amorphous InGaZnO4 generated with a cooling rate of 3 K/ps, O atom (bonded to 1 In and 3 Zn; 3.79 Å from the defect) at an O vacancy (charge +2; the missing O was bonded to 1 In, 1 Ga and 2 Zn; nearest metals Zn at 2.1 Å, Zn at 2.2 Å, Ga at 2.2 Å, In at 2.3 Å and Ga at 2.9 Å)
functional: DFT-r2SCAN
remark: not checked against measurements; a learned potential made the glass; without the cell's charged background, about 0.2 eV higher per unit of positive charge; with the core hole its sign may differ
initial-state ΔBE(O 1s) vs. the O mean in the defect-free film: 0.11 eV
initial-state O 1s core-level binding energy shift relative to the same atom in the defect-free structure: -0.01 eV